[r2SCAN] magnesium zirconium nitride (MgZr3N4) (Pm-3m): phonon-limited resistivity at 300 K along the most conductive direction (r2SCAN) = 16.81 μΩ-cm, r2SCAN electrical resistivity anisotropy ratio (max/min) = 1.00, electron-phonon resistivity at 77 K in the Ziman approximation = 1.32 μΩ-cm, r2SCAN phonon-limited TCR at 300 K = 0.447 % per K, Drude momentum relaxation time at T = 300 K calculated with r²SCAN = 7.3 fs, unscreened plasma frequency ω_p from the r²SCAN functional = 6.32 eV
[HSE06] Ti2PoO6 (C2/c): average volume per atom = 12.0 Å³/atom
[r2SCAN] NaGeSi2As3 (P6_3): average volume per atom = 22.1 Å³/atom
[HSE06] ordered In0.75Ga0.25P (Pmn2_1): net magnetization = 0.00 Bohr magnetons per atom
[r2SCAN+U] magnesium manganese oxide (Mg4MnO5) (I4/m): incompressibility = 164 GPa
[PBEsol] calcium molybdenum carbide (CaMo2C3) (P6_3/mmc): average volume per atom = 11.4 Å³/atom
[r2SCAN] SrLaO2(O2) (Cm): average volume per atom = 16.6 Å³/atom
[r2SCAN] (010)-oriented ScGaTi2NbSbO12 surface (Cm): E_surf = 0.89 J m-2
[r2SCAN] barium osmium silicide (BaOs2Si2) (Pnma): incompressibility = 127 GPa
[r2SCAN] V2C (Pnma): incompressibility = 245 GPa
[r2SCAN+U] Ba2FeSbO6 (Fm-3m): average volume per atom = 13.3 Å³/atom
[HSE06 fit to orders, Monte Carlo] niobium vanadium oxide (Nb2V4O9) (P-3c1), transition: Néel: Néel temperature from HSE06 energy mapping = 571 K